Calculated properties

Q: What does DFT (r2SCAN) give for diffusion of self-interstitial Al in the plane of the Σ3 (112)/[1-10] symmetric tilt GB in RhAl (CsCl prototype) (remark: not checked against measurements)?
A: The segregation energy from the same defect in bulk RhAl (negative if bound) is -2.78 eV.